Simulation summary

Formula  System  Method  Remark  Energy of this form relative to the mean of the charge states either side, positive when it is never stable, counting only the hydride at -1 [eV]
amorphous In-Ga-Zn oxide (In:Ga:Zn = 1:1:2)  interstitial H (charge 0; as H on metal; nearest metals Zn at 1.8 Å, Zn at 2.4 Å, Zn at 2.4 Å, Zn at 2.7 Å and Zn at 3.1 Å)  HSE06 hybrid DFT  not checked against measurements; a learned potential made the glass  2.25
amorphous In-Ga-Zn oxide (In:Ga:Zn = 4:2:3)  interstitial H (charge 0; as H on metal; nearest metals Zn at 1.7 Å, In at 2.4 Å, Zn at 3.0 Å, In at 3.2 Å and Zn at 3.2 Å)  HSE06 hybrid DFT  not checked against measurements; a learned potential made the glass; the structure isn't a minimum in HSE06  2.01